Within GGA-PBEsol, the (10$\bar{1}$0) surface of hexagonal TaN (tantalum nitride) [No. 189] (7.5 Å thick film) is found to have a N(E) within ~0.2 eV of E$_F$ of 0.374 states/eV per atom.